Simulation summary

Formula; Symmetry; Case; Theory; Result
KC2N2I; C2/m; +2% uniaxial strain along [010]; HSE06; volume 27 Å³ per atom
ZnO; Pm-3m; -; PBEsol; "density of states within about 0.2 eV of the Fermi level 0.255 states/eV per atom; mean Fermi velocity 1.481 10⁵ m/s"